DFT results

At the r²SCAN level, the Cl dopant at the O site of amorphous Ga-Zn-O with cation ratio Ga:Zn = 1:5 (O site, d(O–Zn) = 1.96, 2.00, 2.02, 2.03 Å in the pristine structure) (remark: a learned potential made the glass; not checked against measurements; one site in one model; in a larger cell the conduction band may take its electrons; the ion has left its site, so it's more like an interstitial near a neutral vacancy) shows a transition level below conduction band (+1/-1) of -1.21 eV.
According to r²SCAN, Zr segregant at the O-terminated Mo(110)/SiO₂(0001) coincidence interface (SiO₂ as α-quartz) (substitution at the most compressed Mo site, coverage one solute per 1.19 nm², 17 and 6 surface cells matched, relative rotation 4.7°, SiO₂ strained -0.9% and -4.3%) (remark: not checked against measurements; an idealized interface, with no sites tried inside the SiO2; the partner has distorted) has a segregation energy from a substitutional site in bulk Mo (negative if bound) of -1.88 eV.
At the HSE06 level, boron incorporated on the gallium sublattice in indium gallium zinc oxide (ZnInGaO₄) (space group R3m) (ordered structure, neutral charge state) (remark: its small supercell probably lowers the symmetry) shows an on-site force constant of B (softest direction) of 20.2 eV/Å², an on-site force constant of B (intermediate direction) of 20.3 eV/Å² and an on-site force constant of B (stiffest direction) of 25.5 eV/Å².
At the binary-encounter-Bethe (BEB) theory on Hartree-Fock orbitals with an ωB97M-V threshold level, gaseous Ir(NMe2) (name: (dimethylamido)iridium) (remark: not checked against measurements; Hartree-Fock's electronic state may differ from DFT's) shows a total electron-impact ionization cross section at 50 eV of 13.8 Å², a total electron-impact ionization cross section at 70 eV of 14.4 Å², a total electron-impact ionization cross section at 100 eV of 14.0 Å², a total electron-impact ionization cross section at 200 eV of 11.1 Å², a total electron-impact ionization cross section at 500 eV of 6.56 Å² and a total electron-impact ionization cross section at 1000 eV of 3.99 Å².
At the r²SCAN level, Pca2₁ Hf₀.₇₅Zr₀.₂₅O₂ with 6.25% Ga on cation sites, compensated by vacancies on 1.56% of O sites (fully relaxed Hf₂₃Zr₇Ga₂O₆₃ supercell, one special quasi-random structure) (remark: not checked against measurements) shows a lattice constant a of 5.257 Å, a lattice constant b of 5.027 Å and a lattice constant c of 5.064 Å.
At the PBE0-D3(BJ)//ωB97X-D3(BJ) level, the gas-phase dissociative ionization e⁻ + Si(nPr)(OMe)2 → Si(OMe)2⁺ + nPr + 2 e⁻ (remark: not checked against measurements) shows a thermochemical threshold energy at 0 K of 10.07 eV.
At the r²SCAN level, tungsten disilicide (WSi₂) (space group I4/mmm) (C11b, uniaxial tension along [001] superimposed on a constant 8 GPa hydrostatic pressure, remaining stresses relaxed, stress and strain zeroed at the hydrostatic state) shows a stiffness of the softest long-wavelength acoustic wave (at 5% tensile strain) of 172.6 GPa and a stiffness of the softest long-wavelength acoustic wave (at 7.5% tensile strain) of 145.5 GPa.
At the PBEsol on r2SCAN+rVV10 geometries level, an unsupported (101) nanosheet comprising 6 cationic layers of orthorhombic Pca21-ZrO₂ (polar axis along c, 1×2 supercell, 1 O²⁻ transferred from the negative to the positive surface per 74 Å²) (remark: not checked against measurements) shows a surface energy (mean of both faces) of 1.6 J/m2, an energy relative to the bulk monoclinic (P21/c) phase of 674.0 meV per cation, an energy of the crystal that it was cut from relative to the bulk monoclinic (P21/c) phase of 52.3 meV per cation, an energy change from the bare film (per pair of charges put on the faces, negative if favorable) of -0.819 eV and a vacuum level at the polarization's positive face minus that at its negative face of 0.26 eV.
At the rev-vdW-DF2//r2SCAN+rVV10 level, the reaction Mn* + Cl* + Hacac(g) → Mn(acac)* + HCl(g) at a top Mn atom (originally bonded to 5 Cl) on MnCl₂(10-14) slab (1.58 nm² surface cell) (remark: not checked against measurements) shows a reaction energy of the ligand's uptake of 0.24 eV.
According to HSE06-D3(BJ)//r2SCAN+rVV10, the reaction P (adatom) + Si (top layer) → P (top layer) + Si (adatom) (an adatom's exchange into the top layer) on clean Si₀.₅Ge₀.₅(001)-(2×1) strained to Si (−2.0%) (2.36 nm² surface cell) (remark: not checked against measurements; one random arrangement of the alloy) has a reaction energy of 0.27 eV and a reaction energy (to the product, at the best site found) of 0.04 eV.
At the HSE06 on r2SCAN geometries level, an In atom (bonded to 6 O at 2.11 to 2.35 Å) in In-Ga-Zn oxide (amorphous, 5:1:3 metal atomic ratio) (defect-free, melt-quenched sample 2) (remark: such values missed their lab check, which had only other elements; a learned potential made the glass; the sign means little, as η is near 1) shows a quadrupole coupling C_Q of ¹¹⁵In of 134 MHz.
At the r2SCAN + harmonic transition-state theory level, a near-interface Ge dangling bond backed by three Ge, GeO₂ on Ge(001), model 2 (2.3 Å into the Ge from interface 1, total charge 0, reaction: Ge• + H2 → Ge-H + H) (remark: one path at one site in one model; the released atom ends up bonded, not free; only H's modes are counted; no tunnelling; not checked against measurements) shows a kinetic isotope effect on the forward rate, hydrogen over deuterium (at 125 °C) of 4.0 and a kinetic isotope effect on the forward rate, hydrogen over deuterium (at 400 °C) of 2.6.
At the rev-vdW-DF2 level, Ti_Ru in RuAl(100) (Al-terminated, site depth 4.3 Å) (remark: this method missed its lab check on pure metals) shows a substitution energy (Ti taken from solid Ti, Ru returned to solid Ru) of -0.13 eV.
At the r2SCAN+rVV10 level, an unsupported (101) nanosheet comprising 6 cationic layers of orthorhombic Pca21-HfO₂ (polar axis along c, 1×2 supercell, 1 O²⁻ transferred from the negative to the positive surface per 73 Å²) (remark: not checked against measurements) shows a surface stress along the cell's 5.01 Å edge (positive if tensile) of -1.92 N/m, a surface stress perpendicular to the cell's 5.01 Å edge (positive if tensile) of 4.88 N/m and a magnitude of the shear surface stress along the cell's 5.01 Å edge of 0.23 N/m.
At the transition-state theory on r2SCAN+rVV10 level, (cyclopentadienyl)tris(dimethylamido)hafnium adsorbed on a full inhibitor layer of trimethoxy(phenyl)silane (bound by SiPh(OMe)3 + H* → SiC8H11O2* + CH4O; 2.1 per nm²) on a-SiO₂ with an OH site density of 4.1 sites/nm² (1.45 nm² supercell) (remark: not checked against measurements; one patch of a glass that a learned potential made; the slab has a lower form; with estimated vibrations) shows a Arrhenius activation energy of molecular desorption (250 °C) of 0.67 eV, a log10 of the prefactor of molecular desorption in s⁻¹ (250 °C) of 19.1, a log10 of the rate constant of molecular desorption in s⁻¹ (150 °C) of 11.2 and a log10 of the rate constant of molecular desorption in s⁻¹ (250 °C) of 12.7.
At the PW6B95-D3(BJ)//ωB97X-D3(BJ) level, the product complex of the gas-phase protolysis WOF4 + HI → WOF3I + HF (singlet) (remark: not checked against measurements) shows an enthalpy at 298 K relative to the separated reactants of 2.0 kJ/mol.
At the ωB97M-V/SMD//B3LYP-D4 level, acid hydrolysis of the Si–N bond in the silicon nitride cluster model Si(NH₂)₂F-NHSiH₃ by H₃O⁺ in aqueous solution (with 3 extra explicit water molecules and 1 M etchant, via an associative route) (remark: this method missed its lab check) shows an electronic energy of the reactant complex relative to the separated reactants of -65.7 kJ/mol, an electronic energy of the first transition state relative to the separated reactants (Si-O forms) of -59.3 kJ/mol, an electronic energy of the first intermediate relative to the separated reactants (adduct) of -90.3 kJ/mol, an electronic energy of the second transition state relative to the separated reactants (H transfer) of -82.0 kJ/mol, an electronic energy of the second intermediate relative to the separated reactants (adduct) of -98.1 kJ/mol and an electronic energy of the third transition state relative to the separated reactants (2 H transfers) of -97.5 kJ/mol.
According to r²SCAN, rhenium incorporated on the germanium sublattice in zinc-blende GeSi (ordered cell, defect charge -1) has a distance from Re to Si (the 4 nearest Si) of 2.34 Å and a stretching force constant between Re and Si (the 4 nearest Si) of 12.3 eV/Å².
At the B3LYP-D4/C-PCM level, the second intermediate in the aqueous cleavage of the Si-N bond of Si(NH2)(OH)2-N(SiH3)2 (a cluster model of silicon nitride) by HF with H3O⁺ (3 further explicit waters, etchant at 1 mol/L, its parts already together, associative path; at this point: adduct) shows a Si-N distance (bond to the leaving group) of 1.979 Å, a Si-F distance (new bond) of 1.641 Å and an angle between the new bond and the bond to the leaving group of 87 degrees.
At the HSE06-D3(BJ)//r2SCAN+rVV10 level, the reaction O-H* + ZrCp(NMe2)3 → O-Zr(C5H5)(NMe2)2* + HNMe2 (first ligand exchange) on OH-covered wurtzite ZnO(0001) with 5.6 bridging OH groups per nm² (1.08 nm² surface cell) (remark: not checked against measurements; other bonds change too; the polar slab has an unscreened field) shows a reaction energy (from the separated reactants to the separated products) of -2.37 eV, a reaction energy (from the separated reactants to the adsorbed products, before desorption) of -2.63 eV and a desorption energy of the gaseous product of 0.26 eV.
According to LDA, monoclinic (P21/c) HfO₂ with Al on 6.25% and Sc on 6.25% of cation sites and compensating vacancies on 3.12% of O sites (fully relaxed Hf₂₈Al₂Sc₂O₆₂ supercell, one special quasi-random structure) has a mean static permittivity (at fixed strain) of 17.3, a lowest principal static permittivity (at fixed strain) of 14.8, a middle principal static permittivity (at fixed strain) of 17.9 and a highest principal static permittivity (at fixed strain) of 19.4.
At the r2SCAN+rVV10 level, NiCp2 adsorbed on bare Ru(0001) (molecularly adsorbed at 0.99 per nm²) (remark: partly dissociated, with a bond stretched by over 18%) shows a net Bader charge on the adsorbate of -0.67 e, a work function change on adsorption of -1.43 eV and a magnitude of the adsorbate's Hirshfeld spin moment of 0.00 μB.
According to rev-vdW-DF2, the reaction Ir(EtCp)(cod)* → Ir(cyclo[CCH2CH2CHCHCH2CH2CH])(EtCp)* + H* on Ir(211) (cod: 1,5-cyclooctadiene) (remark: this method missed its lab check) has an activation barrier from the adsorbed reactant of 0.26 eV and an energy of the transition state relative to the gas-phase reactant of -4.09 eV.
At the r2SCAN+rVV10 level, the etch step (*N)3Si(NH2) + HF(g) → (*N)2SiF(NH2) + *NH (HF breaking the Si-N back bond) on amorphous Si3N4 with 4.3 NH2 and 4.3 NH per nm² (at the Si that starts bonded to N at 1.72, N at 1.75, N at 1.77 and N at 1.77 Å, whose 1.77 Å bond breaks, 1.16 nm² cell) (remark: one patch of a glass that a learned potential made; one site of one small amorphous model; the surface is metastable, as it has a lower form) shows a zero-point correction to the adsorption energy before reaction of 0.09 eV.